First-principles data

At the HSE level, rhombohedral Ru2K3O6 (#146) shows a computed direct gap Eg^dir of 1.73 eV. At the r²SCAN level, rhombohedral Cu2Li7N3 (#166) shows an electron effective mass in the ab plane of 0.31 m_e and an electron effective mass along c of 0.16 m_e. According to r²SCAN, cubic Ru7Np4Ge6 (#229) has a Np spin moment magnitude (with SOC) of 2.86 μB and a net spin magnetic moment including spin–orbit interaction of 10.10 μB per formula unit. At the r²SCAN+rVV10 level, C3H4N8O4 (P-1) shows a shortest H–N distance of 1.02 Å, a shortest O–N distance of 1.21 Å, a shortest C–N distance of 1.31 Å, a nearest-neighbour spacing d(N–N) of 1.32 Å and a nearest-neighbour spacing d(C–C) of 1.48 Å.